h-triiron tetraoxide [Cmcm] | r2SCAN+U | formation energy from the elements -1.56 eV atom⁻¹; vs experiment: Fe3O4 (Fd-3m): formation enthalpy -1118.4 kJ/mol
MgN5Zr4 [I4/m], Ga interstitial defect (Ga_i) | r2SCAN | net cell magnetic moment change ΔM for one added Ga atom 0.00 μB
(112) Fe3Ga2Mn3 surface [P-4m2] | r2SCAN | workfunction 4.66 eV
full-Heusler Fe2MnSi | r2SCAN | lowest E_f (antisite pair) -0.07 eV
(331) AlIr2Mg surface [Fm-3m] | r2SCAN | workfunction 4.42 eV
Al2O6W [P-31m], neutral Al vacancy (VAl), Al-rich regime | r2SCAN+U | formation energy 11.47 eV
(110) PrPt2Si surface [Pnma] | r2SCAN (remark: perhaps lowered by a distortion) | γ_surf 1.19 J m-2
BLa2Rh6 [Fm-3m] | r2SCAN | V/N 16.2 Å³/atom